{"compound": "reduced-density amorphous InGaZnO4 (ρ = 5.53 g cm⁻³)", "system": "In atom (with a share of the trapped electrons; neighbours O at 2.07, 2.15, 2.25 and 2.50 Å; nearest metal In at 2.86 Å; 2.55 Å from the defect) at interstitial H (charge -1; as a hydroxyl; nearest metals Zn at 2.5 Å, Zn at 2.5 Å, In at 2.6 Å, Ga at 2.7 Å and Ga at 2.9 Å)", "method": "r²SCAN", "remark": "a learned potential made the glass; metals trap two of the electrons, and in HSE06 such forms are almost never as stable as charge +1", "gain of s electrons in the atom's sphere (relative to the same atom without the defect)": 0.11}